Calculated properties

a freestanding ZrO₂ membrane with (100) faces and 6 cation layers, derived from the polar oIII polymorph (Pca2_1) (top and bottom surfaces each with 3 adsorbed H₂O per 26 Å² cell, polar direction c) was studied in r2SCAN+rVV10 (remark: not checked against measurements; some molecules are loosely bound and turn easily; sensitive to the arrangement of H; the k-mesh can miss a band edge), where its electron affinity (from the bulk band edge, face with the higher vacuum level) equals 2.19 eV and its electron affinity (from the bulk band edge, face with the lower vacuum level) equals 2.14 eV.